Computed values

- ScCuIn (Pmma): r2SCAN Bader volume averaged over Sc sites 12.0 Å³, Bader volume averaged over Cu sites 19.0 Å³, Bader volume averaged over In sites 24.6 Å³
- LaIrSiH (P4/nmm): r2SCAN interband ε2 at 3 eV 9.4, interband ε2 at 5 eV 7.1
- La₃AlSe₆ (Cmc2₁): r2SCAN+rVV10 me* 0.96 mₑ
- HfZr₂Fe₉ (R3̄m): r2SCAN Js 1.24 T, Fermi-level spin polarization -18 %
- Au₃SnBi₂ (Cmcm): r2SCAN+rVV10 single-crystal elastic constant C11 109 GPa, single-crystal elastic constant C12 86.8 GPa, single-crystal elastic constant C13 69.3 GPa, single-crystal elastic constant C22 110 GPa, single-crystal elastic constant C23 67.6 GPa, single-crystal elastic constant C33 162 GPa
- Ca₂Pd (I4/mcm): r2SCAN palladium 4d occupation number per atom 9.7, occupied Pd 4d band centre relative to EF -3.03 eV
- Sc₄InS₂ (Cmcm): r2SCAN interband ε2 at 3 eV 8.4, interband ε2 at 5 eV 7.0
- MgZnNi₄O₈ (C2/m): r2SCAN+U shifted to the HSE06 gap principal index of refraction at λ = 589 nm with vibration direction 11° from c 2.39, RI at 589 nm (vibration direction 25° from a) 2.57, refractive index n along [010] at λ = 589 nm 2.76
- Co₅Zn₃ (Cmmm): r2SCAN real dielectric function ε1(633 nm) -9.8, absorptive part ε2 of the complex permittivity for 633 nm light 19
- Ba₂MnPdO₆ (R3̄m): r2SCAN+U electron effective mass in the ab plane 3.1 mₑ, electron effective mass me* along the c direction 2.4 mₑ
- AuSn4Sb2 (C2/m): r2SCAN+rVV10 computed energy band gap 0.0 eV
- Tc₂Br₈F (P1̄): r2SCAN+rVV10 N_4d(EF) of Tc in states/(eV·Tc atom) 0.64, N_4p(EF) of Br in states/(eV·Br atom) 0.44, N_2p(EF) of F in states/(eV·F atom) 0.009
- BaPbSiS₄ (P2₁/m): r2SCAN+rVV10 sulfur 3p occupation number per atom 4.9, DOS-weighted average of E − E_VBM over occupied S 3p states -1.85 eV
- ScRu₂Al (P4/mmm), Mössbauer signal from 99Ru nuclei: r2SCAN δIS (Ru, rel. to Ru metal) -0.30 mm/s, electric quadrupole interaction parameter eQV_zz for ruthenium 0.31 mm/s, zz component of the Ru electric-field-gradient tensor in its principal axis system 4.03 ×10²¹ V/m², asymmetry parameter of the electric field gradient at Ru 0.99
- ZnGaAlO₄ (Imma): r2SCAN single-crystal elastic constant C44 133 GPa, single-crystal elastic constant C55 132 GPa, single-crystal elastic constant C66 61.8 GPa
- Ta4NbIn (C2/m): r2SCAN (remark: metallic, and in good metals electrons carry most of the heat) B/G 2.59, longitudinal sound velocity 4.42 km s⁻¹, vt 2.23 km s⁻¹, average sound speed v_avg 2.50 km s⁻¹, characteristic Debye temperature Θ 281 K, minimum lattice thermal conductivity κ_min 0.70 W/m-K
- Pd₄SnSi (Pnma): r2SCAN plasma frequency ωp 3.83 eV, root mean square (RMS) electron velocity on the Fermi surface 6.69 ×10⁵ m/s, figure of merit ρ0λ 23.6 ×10⁻¹⁶ Ω m², lowest Drude plasma frequency 3.62 eV, largest principal plasma frequency 4.07 eV, resistivity × MFP along the best axis 20.1 ×10⁻¹⁶ Ω m²
- Sc3RuZn8 (P3m1): r2SCAN reflectance at 450 nm 51 %, reflectance at 550 nm 51 %, reflectance at 633 nm 54 %, reflectance at 650 nm 54 %
- Y₃Rh₉Ga₃Si₂ (P6̄2m): r2SCAN plasma frequency ωp 2.37 eV, root mean square (RMS) electron velocity on the Fermi surface 3.04 ×10⁵ m/s, figure of merit ρ0λ 29.7 ×10⁻¹⁶ Ω m², lowest Drude plasma frequency 2.04 eV, largest principal plasma frequency 2.93 eV, resistivity × MFP along the best axis 17.6 ×10⁻¹⁶ Ω m²
- VNi₁₄Ga (P4/mmm): r2SCAN zz component of the V electric-field-gradient tensor in its principal axis system -1.16 ×10²¹ V/m², asymmetry parameter of the electric field gradient at V 0.00, magnitude of the V quadrupole coupling constant 1.45 MHz, frequency of the uppermost V NQR line 0.312 MHz, zz component of the Ga electric-field-gradient tensor in its principal axis system -0.02 ×10²¹ V/m²
- NbWFe₄ (F4̄3m): r2SCAN d(log moment)/d(log volume) 1.06, incompressibility K 206 GPa
- BaCaCdBi₂ (Cmc2₁): r2SCAN+rVV10 bismuth 6p occupation number per atom 4.8, DOS-weighted average of E − E_VBM over occupied Bi 6p states -1.93 eV
- BaGa2GeSe6 (P1): r2SCAN+rVV10 shifted to the HSE06 gap n (λ = 589 nm, E at 37° to b) 2.74, RI at 589 nm (vibration direction 27° from a) 2.75, principal index of refraction at λ = 589 nm with vibration direction 56° from c 2.87
- Sc3Rh4P4 (Immm): r2SCAN density of states at the Fermi level 0.38 per eV per atom
- SrYCuTe₃ (Pnma): r2SCAN+rVV10 me* 0.54 mₑ
- TaFe₅Al₄ (P4/mmm): r2SCAN Bader volume averaged over Ta sites 13.9 Å³, Bader volume averaged over Fe sites 16.9 Å³, Bader volume averaged over Al sites 7.3 Å³
- Ta₄MnSi₃ (I4/mcm): r2SCAN average QTAIM charge of Ta 0.81 e, average QTAIM charge of Mn 0.33 e, average QTAIM charge of Si -1.19 e
- KBrF₆ (R3̄m): r2SCAN single-crystal elastic constant C11 35.9 GPa, single-crystal elastic constant C12 18.0 GPa, single-crystal elastic constant C13 9.1 GPa, single-crystal elastic constant C33 43.7 GPa, single-crystal elastic constant C44 7.2 GPa, single-crystal elastic constant C14 0.4 GPa
- TiNbP (Pnma): r2SCAN (remark: metallic, and in good metals electrons carry most of the heat) κe (Wiedemann–Franz, 300 K) 21 W/m-K, B/G 1.62, longitudinal sound velocity 7.44 km s⁻¹, vt 4.33 km s⁻¹, average sound speed v_avg 4.81 km s⁻¹, characteristic Debye temperature Θ 580 K, minimum lattice thermal conductivity κ_min 1.5 W/m-K
- C10H12Br4CuN2 (C2/c): r2SCAN+rVV10 shifted to the HSE06 gap n∞ 1.81, optical dielectric constant 3.28, index of refraction n for 589 nm light 1.93, long-wavelength Δn 0.137, birefringence Δn at 589 nm 0.177, energy at which direct absorption first reaches 1 per micrometre 2.25 eV
- CaAg₂Se₂ (P3̄m1): r2SCAN single-crystal elastic constant C11 90.0 GPa, single-crystal elastic constant C12 43.5 GPa, single-crystal elastic constant C13 39.7 GPa, single-crystal elastic constant C33 87.7 GPa, single-crystal elastic constant C44 25.8 GPa, single-crystal elastic constant C14 6.2 GPa
- MgPd₅Ag₂ (I4/mmm): r2SCAN density of states at the Fermi level 0.71 per eV per atom